Calculated properties

When triclinic Mn6HgO13 (P-1, triclinic) is calculated with r²SCAN+U, the E_form is -1.66 eV per atom.

We ran r²SCAN0 on monoclinic CuY8Sr3F32 (Pm, monoclinic) and found that its E_form is -4.33 eV per atom.